{"compound": "hexagonal Ru₂B", "space_group": "P6₃/mmc", "system": "(101̄0) slab", "method": "r²SCAN", "E_vac − EF [eV]": 4.81}